| Compound | Space group | Case | Method | Remark | Magnetic moment [μB/atom] | observed |
|---|---|---|---|---|---|---|
| MnFePd₃Ni₃ | Pmmm, no. 47 | 4.5 GPa | r2SCAN | - | 1.28 | - |
| Co₂AgPd | P2/m, no. 10 | +1% uniaxial strain parallel to [001] | revPBE | - | 0.95 | - |
| B20 manganese monosilicide | - | (001) biaxial strain, ε∥ = -1.5%, ε⊥ = 0 | vdW-DF-cx | - | 0.45 | unstrained MnSi (P213): saturation moment per atom 0.2 μB (below Curie temperature) |
| MoCrO₄ | Cmm2, no. 35 | [100] axis strained by +2%, remaining dimensions unchanged | PBE | - | 0.00 | - |
| Fe₁₃Co₃ | P4/mmm, no. 123 | biaxial ε∥ = +3%, (001) plane | r2SCAN | - | 2.51 | - |
| vanadium pentasulfide | Cmmm, no. 65 | P2/m symmetry prior to optimization | LDA | - | 0.10 | - |
| BiCrO3 | R32 | -1% uniaxial strain along [0001] | PBEsol | - | 0.60 | unstrained BiCrO3 (C2/c): saturation moment per atom 0.01 μB (in a saturating field, approximate weak net moment of antiferromagnet, below 120 K) |
| VSnTe₄ | P2/m, no. 10 | - | optB86b-vdW | - | 0.00 | - |
| CaCu5-type lanthanum pentanickel | P6/mmm, no. 191 | biaxial ε∥ = +1%, (0001) plane | LDA | - | 0.19 | - |
| Mg3MnZn2O6 | P3m1 | P3m1 order with 25% unlike pairs | r2SCAN | not the ground state | 0.42 | - |
| PdReS2Se2 | P3m1 | - | LDA | - | 0.13 | - |
| CdCl2-type NiI2 | R-3m | - | vdW-DF-C09 | not the ground state | 0.64 | - |
| FeNbO₂S₂ | Pm, no. 6 | 8 GPa | PBE | - | 0.17 | - |
| Pd₂Co₂GeSi | P6̄m2, no. 187 | keeping the Pd₂Ir₂GeSi lattice | PBEsol | - | 0.38 | - |
| Cd₃MnAs₂I₂ | P3m1, no. 156 | [11̄00] axis strained by +2%, remaining dimensions unchanged | PBE | - | 0.62 | - |
| CoAgAl₂ | P4/mmm, no. 123 | biaxial ε∥ = -3%, (001) plane | r2SCAN | - | 0.12 | - |
| CdNiO₂ | R3̄m, no. 166 | - | PBE | - | 0.50 | - |
| Fe₂GaP | P2₁, no. 4 | biaxial ε∥ = +4.5%, (001) plane | PBE | - | 0.49 | - |
| MnPtAgGe | F4̄3m, no. 216 | keeping the MnCoAgGe lattice | AM05 | - | 0.97 | - |
| W7Co | Im-3m | - | PBE | - | 0.21 | - |
| GaVTe₄ | P2/m, no. 10 | - | HSE06 | - | 0.00 | - |
| Pt₂NiCu₃ | P3̄m1, no. 164 | biaxial ε∥ = -1%, (0001) plane | PBE | - | 0.13 | - |
| cerium hexaboride | Pm3̄m, no. 221 | - | WC | - | 0.09 | - |
| FeCo₂PtNi₄ | P4̄m2, no. 115 | - | r2SCAN+rVV10 | - | 1.24 | - |
| NdOI | P4/nmm, no. 129 | 8 GPa | r2SCAN | - | 1.00 | - |
| Na₂V₂CrO₇ | P4̄2₁m, no. 113 | - | PBE+U | - | 0.33 | - |
| V₃Sb₂Se₃ | P6̄2m, no. 189 | - | LDA | - | 0.45 | - |
| Fe₂Pt₃Ni₃ | P4̄m2, no. 115 | - | PBEsol | - | 1.19 | - |
| Cr₅In₃Ge | P3̄c1, no. 165 | - | PBE | - | 0.00 | - |
| Li₄Fe₃CoO₈ | C2/m, no. 12 | - | r2SCAN | - | 0.94 | - |
| VFe6Ge6 | P6/mmm | - | PBE | - | 0.00 | - |
| Na₃Fe₂O₄ | Cmcm, no. 63 | - | PBE+U | - | 0.11 | - |